| formula | space group | system | functional | remark | result |
|---|---|---|---|---|---|
| vacancy-compensated Y-doped Hf$_{0.5}$Zr$_{0.5}$O$_{2}$ (monoclinic, P21/c) with 12.5% Y on cation sites and 3.12% vacancies on O sites | - | 0% biaxial strain relative to the polar phase's (001) plane, lowest-energy orientation for this phase, one Hf$_{14}$Zr$_{14}$Y$_{4}$O$_{62}$ SQS cell | r2SCAN+rVV10 | - | density 7.583 g/cm³; effective polar phonon frequency 341 cm-1 |
| wurtzite GaN with 33.3% Y on the cation sublattice | - | (0001) film, biaxial strain ε = -2%, one quasi-random cation arrangement in a Ga$_{32}$Y$_{16}$N$_{48}$ cell | r2SCAN+rVV10 | - | density 5.758 g/cm³; effective polar phonon frequency (perpendicular to c) 490 cm-1; effective polar phonon frequency (along c) 434 cm-1 |
| Sr-doped tetragonal (P42/nmc) ZrO$_{2}$ with Sr on 3.12% of cation sites and compensating vacancies on 1.56% of O sites | - | -3% biaxial strain relative to the polar phase's (001) plane, lowest-energy orientation for this phase, one Zr$_{31}$SrO$_{63}$ SQS cell | r2SCAN+rVV10 | - | density 6.158 g/cm³; effective polar phonon frequency 234 cm-1 |
| solid Sc(iPr-guan)3 | - | molecular crystal, space group P-1, 2 formula units per primitive cell | rev-vdW-DF2 | - | density 1.112 g/cm³; lowest optical phonon wavenumber at Γ 30 cm-1 |
| wurtzite GaN with 33.3% Dy on the cation sublattice | - | no applied stress, one SQS realization with cell contents Ga$_{32}$Dy$_{16}$N$_{48}$ | r2SCAN+rVV10 | - | density 7.181 g/cm³; effective polar phonon frequency (perpendicular to c) 484 cm-1; effective polar phonon frequency (along c) 408 cm-1 |
| polar orthorhombic (Pca21) HfO$_{2}$ with In on 18.8% of the cation sites and compensating vacancies on 4.69% of the O sites | - | no applied stress, one SQS realization with cell contents Hf$_{26}$In$_{6}$O$_{61}$ | r2SCAN+rVV10 | - | density 9.778 g/cm³; effective polar phonon frequency 276 cm-1 |
| TaSi2 | P6222 | randomly placed Ta vacancies, 12.2 per 100 lattice sites, or 37% of the Ta sites | GGA-PBEsol | - | density 6.91 g/cm³; volume change from the perfect crystal with as many sites (uncertain by 0.5 points or more) -4.4 % |
| Al$_{3}$Zr | I4/mmm | anti-site disordering, D0_23 structure, long-range order parameter S = 0.74 (1 = ordered, 0 = random) | GGA-PBEsol | - | density 4.10 g/cm³; volume change from the perfect crystal with as many sites (uncertain by 0.5 points or more) 2.1 % |
| wurtzite AlN co-doped with Zn (37.5% of cation sites) and Mo (12.5% of cation sites) | - | no applied stress, one SQS realization with cell contents Al$_{24}$Zn$_{18}$Mo$_{6}$N$_{48}$ | r2SCAN+rVV10 | only r2SCAN+rVV10 found the lowest electronic state; an electronic state is unsure | density 4.695 g/cm³ |
| wurtzite AlN with 8.33% Sc on the cation sublattice | - | (0001) film, biaxial strain ε = +2%, one quasi-random cation arrangement in an Al$_{44}$Sc$_{4}$N$_{48}$ cell | r2SCAN+rVV10 | - | density 3.230 g/cm³; effective polar phonon frequency (perpendicular to c) 630 cm-1; effective polar phonon frequency (along c) 558 cm-1 |
| wurtzite GaN co-doped with Li (8.33% of cation sites) and Nb (8.33% of cation sites) | - | no applied stress, one SQS realization with cell contents Ga$_{40}$Li$_{4}$Nb$_{4}$N$_{48}$ | r2SCAN+rVV10 | - | density 5.766 g/cm³; effective polar phonon frequency (perpendicular to c) 518 cm-1; effective polar phonon frequency (along c) 404 cm-1 |
| tetragonal (P42/nmc) ZrO2 with Y on 12.5% of the cation sites and compensating vacancies on 3.12% of the O sites, with the dopants clustered on neighbouring sites | - | stress-free, Zr28Y4O62 cell | r2SCAN+rVV10 | - | density 5.978 g/cm³; effective polar phonon frequency 220 cm-1 |